formula	space group	case	functional	remark	electron affinity [eV]
ScAl3C3	P63/mmc	(10-10) surface, ending in Al2C (out of Al3C3) over AlC2 (out of Al3C3) and 2 Sc, from the bulk band edges	HSE06	-	3.4
Cs4TlSbCl12	I41/amd	(101) surface, ending in half a plane of Cs2Cl2 over TlCl4, from the bulk band edges	r²SCAN+rVV10	-	5.5
(010)-oriented beta-silver aluminum oxide surface	-	O-terminated, with AgAl beneath, from the bulk band edges	r2SCAN	-	5.1
BaMoO4 (barium molybdate)	C2/m	(010)-oriented surface, terminated by a half-occupied layer of O, with Ba, Mo (out of MoO2), 2 O (out of MoO2), a half-occupied layer of O and Ba2Mo2O4 beneath, from the bulk band edges	r2SCAN	-	3.0
(100)-oriented KNaGdNbO5 surface	P4/nmm	terminated by 2 O, with KNaGdNbO beneath, from the bulk band edges	r2SCAN	-	0.3
Y2Se3 (yttrium sesquiselenide)	Fddd	(010)-oriented surface, Y2Se3-terminated, with Y2Se3 beneath, from the bulk band edges	HSE06	-	3.7
Nd3CuSnS7	P63	(11-20) surface, ending in half a plane of Cu2Sn2S2 over 2 S, from the bulk band edges	HSE06	4f levels left out	3.4
KIrF6 (potassium hexafluoroiridate(V))	R-3	(11-20)-oriented surface, F-terminated, with F, F and KIr beneath, from the bulk band edges	r2SCAN	-	7.0
(001)-oriented ordered Mg0.5Zn0.5SnAs2 surface	I-4	terminated by a half-occupied layer of As, with MgSn beneath, from the bulk band edges	r²SCAN+rVV10	-	4.6
Sn2GeF8	C2/m	(001) surface, ending in Sn over F, from the bulk band edges	r²SCAN+rVV10	-	2.5
KBrO4 (potassium perbromate)	Pnma	(001)-oriented surface, O-terminated, with O and K beneath, from the bulk band edges	r2SCAN	-	4.0
NiAl2O4	P4122	(110) surface, ending in half a plane of Al over Ni2Al2O6, from the bulk band edges	r²SCAN+U	-	1.5
MoO2(NO3)2 (molybdenyl nitrate)	P21/c	(100)-oriented surface, O-terminated, with ON beneath, from the bulk band edges	HSE06	-	5.2
Cu2Ga2Te3Se	C2	(11-1) surface, ending in CuGaTeSe over GaTe, from the bulk band edges	HSE06	-	4.0
(010)-oriented BaYAuTeSe2 surface	Cmcm	Ba-terminated, with 2 Se beneath, from the bulk band edges	HSE06	-	1.2
(011)-oriented Ba3SiO surface	Imma	terminated by a half-occupied layer of Ba, with Si beneath, from the bulk band edges	HSE06	-	2.3